Computed values

(101)-oriented α-cristobalite SiO₂ with a single-silanol surface concentration of 4.9 × 10¹⁴ cm⁻², C atom (in C2H6AlO3; bonded to 3 H and Al) of the adsorbed product of the step O-AlMe2* + O3 → O-AlMe(CH2-OOOH)* (earlier: AlMe3 monomer binds at O-H and loses Me as CH4), coverage 0.61 per nm² by HSE06 ΔSCF on r2SCAN+rVV10 geometries (remark: its lab check passed, but had no case like this; the product may have lower forms) => carbon 1s ionisation energy referred to the adsorbate-free surface's vacuum level after calibration against a single measured line 289.41 eV